{"formula": "Mg6ZnS7", "sg": "R-3m", "case": "+2% uniaxial strain along [0001]", "xc": "PBEsol", "volume per atom [Å³/atom]": 17.3}
{"formula": "NbMoPt2", "sg": "Pm", "case": "-1% biaxial strain in the (001) plane", "xc": "PBEsol", "volume per atom [Å³/atom]": 15.3}
{"formula": "Lu2Sc2Si3", "sg": "P-6m2, #187", "case": "at 4 GPa", "xc": "PBEsol", "volume per atom [Å³/atom]": 23.2}
{"formula": "layered LiTiO2", "sg": "R-3m", "xc": "PBEsol", "volume per atom [Å³/atom]": 8.8}